| Formula | Symmetry | Case | Method | Remark | Result |
|---|---|---|---|---|---|
| α-alumina | #167 | N interstitial (Nᵢ), charge state +3, free-carrier scattering neglected, defect concentration 1 × 10²⁰ cm⁻³, T = 300 K, RTA | r²SCAN + T-matrix and Boltzmann transport | this method missed its lab check on dopants that give free carriers; the defect's scattering is probably a little low | frequency at which the cumulative κL reaches 50% of its total 3.8 THz; phonon MFP Λ at κ_cum/κL = 50% 71 nm |
| β-Si₃N₄ (0001) facet functionalized with NH₂ at 6.0/nm² and NH at 6.0/nm² | - | N atom (in a molecule with no bond to the surface; bonded to 2 C and W; one of 2 alike) of intact adsorbed W(NtBu)2(NMe2)2, adsorbed at an areal density of 0.67/nm² | r²SCAN+rVV10 | - | N-C bond distance 1.45 Å; N-W bond distance 1.96 Å; height z (z = 0 at the top heavy atom of the adsorbate-free surface) 3.1 Å |
| interstitial C near the interface of SiO2 on 4H-SiC(1-100) | - | 5.7 Å into the amorphous SiO2 from interface 1, bonded to 1 O + 1 Si at charge +2, bonded to 1 O + 2 Si at charge -2 | r2SCAN | one site in one model; one charge is only metastable; includes a wider rearrangement of the stack; its depth differs with its charge; the same calculation in HSE06 missed its lab check | ε(+2/+1) − E_VBM, 4H-SiC -0.11 eV; ε(+2/0) − E_VBM, 4H-SiC -0.01 eV |
| clean W(110) | - | O atom (in C3NiO3; bonded to C) of the adsorbed product of the step Ni(CO)4 → Ni(CO)3* + CO*, adsorbed at an areal density of 0.88/nm² | PBEsol ΔSCF on r²SCAN+rVV10 geometries | not checked against measurements; the product may have lower forms; a charge-transfer final state, so the main line may lie higher | O 1s BE shift (after adding the work function of the surface without adsorbates, reference: O attached to C in Ni(CO)₄ vapor) -2.70 eV |
| the gas-phase ligand exchange SiH2I2 + SiH(CH3)3 → SiH3I + SiI(CH3)3 | - | - | CCSD(T)//ωB97X-D3(BJ) | not checked against measurements; part of the path wasn't followed, so the barrier may be higher; its basis overbinds saddles with such heavy atoms, so the barrier is probably too low | activation enthalpy ΔH‡ at 298 K for the singlet pathway from isolated reactants 141.6 kJ/mol |
| HfZrO4 | P-1 | interstitial Ag, an ordered alloy | DD-RSH-CAM | a further charge may be stable; a lower state may be missing; the carriers may be the host's own; this method missed its lab check | most positive stable charge 3 e; lowest value of q among the stable charge states -1 e |
| zinc-blende SiGe | F-43m | Cu on Si's site, an ordered alloy, net spin 1 μB at charge 0 and 0 μB at charge -1 | DD-r²SCAN | the spin is unsure; a lower electronic state was found; from an extrapolated curve; such barriers missed their lab check, and real ones can be far lower | classical e⁻ capture barrier (CCD curve crossing, q_initial = 0) 0.80 eV |
| amorphous In-Ga-Zn oxide (In:Ga:Zn = 1:2:1) | - | Ga atom (bonded to 5 O; 2.51 Å from the defect) at interstitial H (charge -1; as a hydroxyl; nearest metals Ga at 2.2 Å, Zn at 2.4 Å, Zn at 2.5 Å, Ga at 2.5 Å and Zn at 2.6 Å) | r2SCAN | not checked against measurements; a learned potential made the glass; metals trap two of the electrons, and in HSE06 such forms are almost never as stable as charge +1; includes a lasting rearrangement of the glass; without the cell's charged background, about 0.2 eV higher per unit of positive charge; with the core hole its sign may differ | Ga 1s BE shift (initial state only) vs. mean Ga BE of the defect-free film -0.10 eV; ΔEB(Ga 1s, initial state) with respect to the same site in the defect-free cell -0.18 eV |
| clean Pt(111) | - | ordered monolayer of the carboxylic acid C3H6O2 (R-COOH → RCOO* + ½ H2, R = ethyl), areal density 5 nm⁻², 1-molecule supercell | rev-vdW-DF2 | this kind of calculation missed its lab check | adlayer thickness from the outermost atom of the uncoated surface to that of the adsorbates, disregarding hydrogen 4.3 Å |
| monoclinic hafnium oxide | - | Al-Al pair (Al_Hf–Al_Hf), charge -1, spin 1/2, about C1 symmetry, nucleus: Hf with 7 O at 2.02 to 2.32 Å, 2.18 Å from the atom with the most spin | HSE06 | this charge is never the stable one; the isotropic part lacks core polarization | isotropic hyperfine coupling constant of ¹⁷⁷Hf -1.62 MHz; axial part (A∥ − A_iso)/2 of the ¹⁷⁷Hf hyperfine tensor 1.38 MHz |
| aqueous hydrolysis of the Si–O bond in the Sn silicate model cluster Si(OH)₃-OSn(OH)₃ with the assistance of H₃PO₄ | - | associative alternative to the lowest reaction path identified, at 1 M etchant with 3 more explicit waters | PBE0-D3(BJ)/SMD//B3LYP-D4 | this method missed its lab check; the metal has fewer neighbors than in many solids, so may react far more easily than its film; the metal may hold too few waters; forms with a further bridge, which can be much lower, were left out | Gibbs energy of activation at 25 °C taken as the largest increase from the reactants or any preceding minimum 68.7 kJ/mol |
| 2H-WSe2 (P63/mmc) with Br on 1% of the Se sites (3.2×10²⁰ cm⁻³) | - | bulk layered crystal, periodic array of neutral dopants, at the undoped r2SCAN+rVV10 lattice, no spin-orbit coupling | LAK on r²SCAN+rVV10 geometries | the same calculation in HSE06 missed its lab check | computed ΔEg (undoped host, same electron density, jellium background) 0.000 eV; optical mass of the pristine host at the same free-electron density with compensating jellium 0.543 m₀; unscreened ħω_p (undoped host, same electron count, jellium background) 0.905 eV |
| wurtzite aluminum nitride | #186 | N-N pair (Nᵢ–Nᵢ), charge -1, spin 1/2, about C1 symmetry, nucleus: Al with 4 N at 1.82 to 1.90 Å, 4.18 Å from the atom with the most spin | r²SCAN on HSE06 geometries | the isotropic part lacks core polarization | a_iso(²⁷Al) 8.31 MHz; ²⁷Al anisotropic hyperfine constant b (A∥ = a + 2b) 1.75 MHz |
| Zn₂SnO₄ (P₄₁₂₂) with 12.5% of the Sn sites occupied by Sb (1.5×10²¹ cm⁻³) | - | periodically doped with neutral impurities, r2SCAN cell parameters from before doping, excluding SOC | TASK on r²SCAN geometries | not checked against measurements | shift of the valence band maximum on doping, referenced to the host atomic cores -0.056 eV; valence-band-edge spectral weight after doping 99 %; antimony character of the valence band edge 0.1 %; change in CBM energy due to doping, with the host atom cores as reference -0.214 eV; Bloch character retained by the conduction band edge 97 %; projection of the CBM state onto Sb 7.4 % |
| the gas-phase ligand exchange MoO(CH3)2Cl2 + Al(CH3)3 → MoO(CH3)3Cl + Al(CH3)2Cl | - | - | ωB97M-V//ωB97X-D3(BJ) | not checked against measurements | ΔHr(T = 298 K) -58.4 kJ/mol; reaction Gibbs energy ΔrG at 100 °C and 1 bar -55.7 kJ/mol; reaction Gibbs energy ΔrG at 200 °C and 1 bar -55.5 kJ/mol; reaction Gibbs energy ΔrG at 300 °C and 1 bar -55.3 kJ/mol; reaction Gibbs energy ΔrG at 400 °C and 1 bar -55.3 kJ/mol |
| SiO₂(101) (α-cristobalite, 4.9 single silanols/nm²) | - | reaction Y-O-H* + AlMe3 → Y-O-AlMe2* + CH4 (next cycle's ligand exchange; following O-H* + YCp3 → O-Y(C5H5)2* + CpH and then O-Y(C5H5)2* + H2O → O-Y(C5H5)(OH)* + CpH and then O-Y(C5H5)(OH)* + H2O → O-Y(OH)2* + CpH; the grafted Y is bonded to three O and one OH of the surface), computational cell spanning 1.63 nm^2 | HSE06-D3(BJ)//r²SCAN+rVV10 | r2SCAN+rVV10 missed its lab check on barriers; a surface group had already gained or lost an atom, unlike in the equation; the starting fragment isn't quite the equation's | E(TS) − E(adsorbed reactants) 1.20 eV; relative energy of the TS (separated reactants = 0) -0.83 eV; reverse activation barrier Ea,r with respect to the adsorbed products 1.71 eV |
| zirconium disilicide | #63 | Na solute, Δμi ≤ 0 and vacancy E_f ≥ 0 as the only bounds on the rich limits, no limits from other compounds | optB86b-vdW on r²SCAN geometries | the same calculation in r2SCAN missed its lab check | Q (V_Si mechanism, equilibrium, Zr-rich, from the most stable site) 1.13 eV; Si-rich equilibrium activation enthalpy of diffusion via V_Si, with its most stable site as the zero of energy 2.72 eV |
| Ga–O bond scission in Ga(OH)₂(H₂O)–OSn(OH)₃ (cluster model of In-, Ga-, Zn- or Sn-based oxides like IGZO or ITO) by HF in water | - | 3 extra explicit H2O, [etchant] = 1 M, incoming ligand coordinates to the metal first | ωB97M-V/C-PCM//B3LYP-D4 | this method missed its lab check; the change with temperature is unreliable; the metal has fewer neighbors than in many solids, so may react far more easily than its film; the metal may hold too few waters; ωB97M-V's barriers on metals are below measured ones; forms with a further bridge, which can be much lower, were left out | lg(k/s⁻¹) per bond from Eyring theory at 80 °C and c(etchant) = 1 mol/L 7.7 |
| amorphous SiO₂ (OH/Si = 1/6, modeled as Si₃₆O₇₅H₆) | - | reaction Si-O + HBr → Si-Br + H-O of one molecule with one Si-O bond, one site chosen for a low-lying TS, d(Si–O) = 1.64 Å, ∠Si–O–Si = 125°, 4 O on the attacked Si, 2 Si on the leaving O | rev-vdW-DF2 on r²SCAN+rVV10 geometries | not checked against measurements; the glass is a bond-switching model | pre-reactive complex energy relative to the separated reactants (free molecule and empty glass) -0.44 eV |
| (110) face of GaP, otherwise bare | - | reaction AsH2C(CH3)3(g) + CH3* → AsHC(CH3)3* + CH4(g) (exchange with a surface group; the molecule's H atom bonds to the surface group's C atom, and the rest of the molecule stays on the surface) at a surface Ga atom, with H bonded to a neighboring P, cell area 1.25 nm² | transition-state theory on r²SCAN+rVV10 | not checked against measurements | log10(kf/s⁻¹) at 400 °C starting from the adsorbed pre-reaction complex 0.3; log10(kf/s⁻¹) at 550 °C starting from the adsorbed pre-reaction complex 2.5; log10(kf/s⁻¹) at 700 °C starting from the adsorbed pre-reaction complex 4.0 |
| V2N | P-31m | dissolved Rh, rich limits set by the pure elements or spontaneous vacancies, ignoring other compounds | optB86b-vdW on r²SCAN geometries | not checked against measurements | equilibrium Ea for interstitial diffusion from the ground-state site, V-rich 4.01 eV; equilibrium Ea for interstitial diffusion from the ground-state site, N-rich 5.65 eV |
| oxygen vacancy near the GeO₂/Ge(110) interface | - | at a depth of 5.2 Å in amorphous GeO₂ from interface 1, 2-fold coordinated by Ge | r2SCAN | one site in one model; one charge is only metastable; the same calculation in HSE06 missed its lab check | defect level (+2/+1) above EV of germanium -0.56 eV; defect level (+2/0) above EV of germanium -1.20 eV; defect level (+1/0) above EV of germanium -1.85 eV |
| Zr at the Σ13 (314̄0)[0001] symmetric tilt grain boundary in hcp Ru | - | site of lowest segregation energy, one solute atom per 0.83 nm² | r2SCAN | - | shortest Zr–Ru interatomic distance involving the solute 2.72 Å; Bader charge of solute Zr 1.65 e; V_Vor(Zr solute) 16.9 Å3 |
| ruthenium aluminide | #221 | Hf substitutional on Al (Hf_Al), Δμi ≤ 0 and vacancy E_f ≥ 0 as the only bounds on the rich limits, no limits from other compounds | PBEsol on r²SCAN geometries | not checked against measurements | solution energy of Hf under Ru-rich conditions, relative to bulk Hf -1.53 eV; solution energy of Hf under Al-rich conditions, relative to bulk Hf -0.27 eV |
| 4H-silicon carbide | - | Ti-Sc pair (Ti_Si–Sc_Si), 4H phase, q = -1, Si lattice site with 4 Si–C distances of 1.88–1.89 Å | r2SCAN | - | Bader charge on a single C atom at 1.3 Å from the defect centre -2.33 e; C Bader charge averaged over 2 atoms located 2.5 Å from the center of the defect -2.54 e; C Bader charge averaged over 2 atoms located 2.6 Å from the center of the defect -2.65 e; Si Bader charge averaged over 2 atoms located 2.7 Å from the center of the defect 2.75 e; Bader charge on a single C atom at 3.4 Å from the defect centre, the lower of 2 distinct values there -2.72 e; Bader charge of one C atom 3.4 Å from the defect center (higher value of the 2 types at that distance) -2.52 e |
| SiH₂Cl₂ adsorbed on fluorinated monoclinic ZrO₂(001) with 7.5 bridging F per nm² | - | coverage 0.93 per nm², reacted: split into SiH2Cl (on O and Zr) and Cl (on Zr), 1 Si-Cl bond opened | r²SCAN+rVV10 | not checked against measurements; other products may be lower | adsorption energy with surface reaction, referenced to the gas-phase molecule (exothermic negative) -1.82 eV |
| a-In-Ga-O (cation ratio In:Ga = 1:2) | - | In atom (bonded to 5 O; to 6 O without the defect; 2.54 Å from the defect) at interstitial H (charge -1; as a hydroxyl; nearest metals Ga at 2.3 Å, In at 2.5 Å, In at 2.5 Å, In at 2.8 Å and Ga at 3.1 Å) | r2SCAN | such values missed their lab check, which had only other elements; a learned potential made the glass; metals trap two of the electrons, and in HSE06 such forms are almost never as stable as charge +1; includes a lasting rearrangement of the glass | C_Q(¹¹⁵In) 220 MHz; quadrupole asymmetry parameter η 0.24 |
| a-In-Ga-O (cation ratio In:Ga = 1:1) | - | O atom (neighbours In at 2.04 Å (which has 5 O), In at 2.06 Å (6 O), In at 2.10 Å (5 O); 2.69 Å from the defect) at an O vacancy (charge 0; the missing O was bonded to 3 In and 1 Ga; nearest metals In at 1.7 Å, Ga at 1.8 Å, In at 2.2 Å, In at 2.6 Å and Ga at 3.0 Å), 1 eV smearing, energy calibration from the experimental ZnO peak position | LAK with a full core hole on r²SCAN geometries | such values missed their lab check; a learned potential made the glass | photon energy at which the O K-edge absorption cross section first reaches 0.25 Mb 531.41 eV; centre of gravity of the oxygen K-edge X-ray absorption spectrum over 528–548 eV 538.76 eV; O K-edge XANES peak energy (peak 1 of 3) 532.8 eV; energy of the 2nd of 3 maxima in the oxygen K-edge X-ray absorption spectrum 539.2 eV; hν at O K-edge XAS peak 3 of 3 546.1 eV |
| fluorinated ZnO(101̄0) (wurtzite) with F at 11.9 per nm² | - | C atom (bonded to 3 H and Si; one of 2 alike) of intact adsorbed SiMe2(NMe2)2, adsorbed at an areal density of 0.75/nm² | r²SCAN+rVV10 | the surface is metastable, as it has a lower form; a bond of the surface opens | C-H bond distance 1.09 Å; C-Si bond distance 1.85 Å; height z (z = 0 at the top heavy atom of the adsorbate-free surface) 3.2 Å |
| interstitial fluorine in amorphous gallium zinc oxide (Ga:Zn = 1:2) | - | - | HISS | a learned potential made the glass; not checked against measurements; a lower hop is often missed; one hop doesn't show how mobile it is | standard deviation over sites of the lowest single-hop barrier for F migration, charge -1 0.42 eV |
| Al-site-doped AlSb (F-43m) with 5.4×10²⁰ Be atoms per cm³ (3.12% of that sublattice) | - | periodically arranged neutral dopants, cell fixed to the undoped r2SCAN+rVV10 one | r2SCAN | not checked against measurements | (E_VBM − EF)_SOC − (E_VBM − EF)_noSOC for the rigid-band pristine host with the same number of holes 0.132 eV |
| a-HfO₂/a-InGa₃Zn₂O₈ stack | - | Hf atom (bonded to 8 O at 1.99 to 2.40 Å; 3.2 Å from the defect's centre; 2.9 Å into the amorphous HfO2 from the interface) at an O vacancy with added N (charge +4; spin moment 1 μB; 0.3 Å into the amorphous HfO2 from the interface) in a stack | HSE06 ΔSCF | atoms' shifts narrowly missed their lab check; one small model of the interface; the mean of any spin-split line; includes a wider rearrangement of the stack; atoms move off their sites; the frozen core made Hf's shifts 21% too large in test molecules | Hf 4f core-level shift relative to the same atom in the defect-free structure 0.34 eV |